DFT results

HSE06+D3 gives C₃IN (P2₁/m) an average I-site bond length (first coordination sphere) of 1.970 angstrom.